Zr-Zn compound ZrZn₁₁ (I4₁/amd) by DFT (r2SCAN) -> average interband contribution to Im(ε) in the 800–2500 nm range 43
La₂Pd₃CuP₄ (lanthanum palladium copper phosphide) (P-4m2) by DFT (r2SCAN) -> average interband contribution to Im(ε) in the 800–2500 nm range 30
Y2Ni4PdAs3 (P-4m2) by DFT (r2SCAN) -> average interband contribution to Im(ε) in the 800–2500 nm range 33
Mg-Pd-Al compound Mg₃Pd₁₂Al (P4/mmm) by DFT (r2SCAN) -> average interband contribution to Im(ε) in the 800–2500 nm range 37
Al₂Rh₂Co₂MnTi (P-4m2) by DFT (r2SCAN) -> average interband contribution to Im(ε) in the 800–2500 nm range 22
Cu-Ag compound Cu₃Ag₅ (P4mm) by DFT (r2SCAN) -> average interband contribution to Im(ε) in the 800–2500 nm range 8.4
NaPtF6 (R-3) by DFT (r2SCAN) -> average interband contribution to Im(ε) in the 800–2500 nm range 0.10
Ru2MnGa (P4/mmm) by DFT (r2SCAN) -> average interband contribution to Im(ε) in the 800–2500 nm range 35
Ac-Pt-Sn compound AcPtSn₂ (Cmcm) by DFT (r2SCAN) -> average interband contribution to Im(ε) in the 800–2500 nm range 26
WCo3Ni4 (I4/mmm) by DFT (r2SCAN) -> average interband contribution to Im(ε) in the 800–2500 nm range 47
Mg2Hf2Rh3 (R-3m) by DFT (r2SCAN) -> average interband contribution to Im(ε) in the 800–2500 nm range 32
BaMg₂GaSi (barium magnesium gallium silicide) (I4mm) by DFT (r2SCAN) -> average interband contribution to Im(ε) in the 800–2500 nm range 16
Hf-Rh compound Hf₃Rh₅ (Pbam) by DFT (r2SCAN) -> average interband contribution to Im(ε) in the 800–2500 nm range 39
La-Cu-Sn compound La₂Cu₂Sn₃ (Cmcm) by DFT (r2SCAN) -> average interband contribution to Im(ε) in the 800–2500 nm range 27
Ca-Nb-Ru compound CaNbRu₂ (P4/mmm) by DFT (r2SCAN) -> average interband contribution to Im(ε) in the 800–2500 nm range 25
La₂MgCu₄Si₃ (lanthanum magnesium copper silicide) (P-4m2) by DFT (r2SCAN) -> average interband contribution to Im(ε) in the 800–2500 nm range 28
Hf-Ni-Pt compound HfNi₂Pt (Cmcm) by DFT (r2SCAN) -> average interband contribution to Im(ε) in the 800–2500 nm range 32
Sc2Co2Si2C (C2/m) by DFT (r2SCAN) -> average interband contribution to Im(ε) in the 800–2500 nm range 34
Mg2Ir2P (P4/mbm) by DFT (r2SCAN) -> average interband contribution to Im(ε) in the 800–2500 nm range 22
La₃Si₅ (lanthanum silicide) (P-62c) by DFT (r2SCAN) -> average interband contribution to Im(ε) in the 800–2500 nm range 27
Rh₆SrSiP₃ (P-6m2) by DFT (r2SCAN) -> average interband contribution to Im(ε) in the 800–2500 nm range 27
Y-Ti-Ir compound Y₂TiIr₃ (P6₃/mmc) by DFT (r2SCAN) -> average interband contribution to Im(ε) in the 800–2500 nm range 38
Sr-La-Mg-Ni compound SrLaMg₂Ni (P4/mmm) by DFT (r2SCAN) -> average interband contribution to Im(ε) in the 800–2500 nm range 24
Hf-Nb-Al compound HfNbAl₆ (P4/mmm) by DFT (r2SCAN) -> average interband contribution to Im(ε) in the 800–2500 nm range 21
LaY2ScAs4 (P2/m) by r²SCAN+rVV10 -> average interband contribution to Im(ε) in the 800–2500 nm range 8.4
Sr-La-Pt compound SrLaPt₂ (P2₁/m) by DFT (r2SCAN) -> average interband contribution to Im(ε) in the 800–2500 nm range 14
Mg₂RhSi₃ (magnesium rhodium silicide) (P6₃/mmc) by DFT (r2SCAN) -> average interband contribution to Im(ε) in the 800–2500 nm range 26
Sc4In3Ge (Pmm2) by DFT (r2SCAN) -> average interband contribution to Im(ε) in the 800–2500 nm range 23
Zr-Zn-In compound Zr₁₂ZnIn₃ (P4/mmm) by DFT (r2SCAN) -> average interband contribution to Im(ε) in the 800–2500 nm range 50
Sr3Mg7Ge4 (C2/m) by DFT (r2SCAN) -> average interband contribution to Im(ε) in the 800–2500 nm range 21
Ac₂RhCl (actinium rhodium chloride) (R-3m) by r²SCAN+rVV10 -> average interband contribution to Im(ε) in the 800–2500 nm range 20
RhCoY₂B₂N₂ (P-4m2) by DFT (r2SCAN) -> average interband contribution to Im(ε) in the 800–2500 nm range 25